First-principles data

Li5GeN3 (Imm2) (start: r²SCAN) was studied in G0W0 from r2SCAN, where its least direct gap by G0W0 from r2SCAN equals 3.60 eV and its excess of the least direct gap over the band gap by G0W0 from r2SCAN equals 0.00 eV.
Within DFT-r2SCAN, BiPbIr2Zr2 (P-4m2) is found to have a shear modulus of 42 GPa and a Young's modulus of 114 GPa.
CoTiAs2 (P-3m1) was studied in DFT-r2SCAN, where its volume equals 15.6 Å³/atom.
EuNaCl3 (R3c) was studied in r2SCAN+rVV10, where its volume equals 27.5 Å³/atom.
Within DFT-HSE06, LiPO3 (P212121) is found to have a computed least direct gap of 7.67 eV, a density of 2.23 g/cm³ and an energy above competing phases of 31 meV/atom. In experiments on LiPO3 (phase not stated), the density is 2.461 g/cm³.
Within DFT-r2SCAN, NiCs2O3 (C2/c) is found to have a volume of 24.7 Å³/atom.
Within DFT-r2SCAN, LaRhGe (Pnma) is found to have a shear modulus of 49.5 GPa and a Young's modulus of 128 GPa.
Within DFT-r2SCAN, Na2AgF4 (P21/c) (remark: the magnetic order is undecided) is found to have a largest atomic moment of 0.57 μB, a magnetisation of 0.11 T and a lead of parallel spins over the best other order of 0.1 meV per magnetic atom.
Ga2PdEu (Cmcm) was studied in DFT-r2SCAN, where its magnetic moment equals 1.78 μB/atom.
Within DFT-HSE06, TiSrBaO4 (C2/m) is found to have a computed band gap of 5.27 eV.
V6O13 (C2/m) was studied in DFT-r2SCAN, where its formation energy equals -2.51 eV/atom. In experiments on it, the formation enthalpy is -1062 kcal/mol (298 K).
Within DFT-PBE, PtBaF6 (R-3) is found to have a computed band gap of 2.53 eV.
Within r2SCAN+rVV10, AgNdSb2 (P4/nmm) (remark: 4f moments left out) is found to have a magnetic moment of 0.00 μB/atom.
V3O7 (P21/m) was studied in r2SCAN+rVV10 (remark: the magnetic order is undecided), where its largest atomic moment equals 0.43 μB, its magnetisation equals 0.10 T, its size of the spin polarisation at Fermi level equals 100 % and its lead of parallel spins over the best other order equals 2 meV per magnetic atom.
Li2Mn2GaTe5 (C2) was studied in DFT-r2SCAN, where its computed band gap equals 0.00 eV.
Ru2BaSb2 (I4/mmm) was studied in r2SCAN+rVV10, where its magnetic moment equals 0.00 μB/atom.